First-principles data

rev-vdW-DF2 run on the reaction PO* → O* + P* on Al/Rh-terminated RhAl(110) finished: O-P distance in the transition state (breaking bond) = 2.09 Å, magnitude of the transition state's imaginary frequency (rigid slab) = 192 cm-1, net Bader charge on the adsorbate in the transition state = -1.20 e, zero-point correction to the forward barrier = -0.04 eV
rev-vdW-DF2 run on PF2O* → PF2* + O* on Rh(211) finished: O-P distance in the transition state (breaking bond) = 2.55 Å, magnitude of the transition state's imaginary frequency (rigid slab) = 87 cm-1, net Bader charge on the adsorbate in the transition state = -0.63 e, zero-point correction to the forward barrier = -0.04 eV
rev-vdW-DF2 run on decomposition of surface-bound PO to O* and P* on Si-terminated C54 TiSi2 (111) finished: O-P distance in the transition state (breaking bond) = 2.08 Å, magnitude of the transition state's imaginary frequency (rigid slab) = 252 cm-1, net Bader charge on the adsorbate in the transition state = -1.89 e, zero-point correction to the forward barrier = -0.02 eV
rev-vdW-DF2 run on the reaction PO* → O* + P* on Mo(321) finished: O-P distance in the transition state (breaking bond) = 1.88 Å, magnitude of the transition state's imaginary frequency (rigid slab) = 197 cm-1, net Bader charge on the adsorbate in the transition state = -1.29 e, zero-point correction to the forward barrier = -0.02 eV
rev-vdW-DF2 run on PF2O* → PF2* + O* on Co(0001) finished: O-P distance in the transition state (breaking bond) = 2.12 Å, magnitude of the transition state's imaginary frequency (rigid slab) = 223 cm-1, net Bader charge on the adsorbate in the transition state = -0.87 e, zero-point correction to the forward barrier = -0.05 eV
rev-vdW-DF2 run on PO* → O* + P* on Ru(10-15) finished: O-P distance in the transition state (breaking bond) = 2.25 Å, magnitude of the transition state's imaginary frequency (rigid slab) = 197 cm-1, net Bader charge on the adsorbate in the transition state = -0.77 e, zero-point correction to the forward barrier = -0.03 eV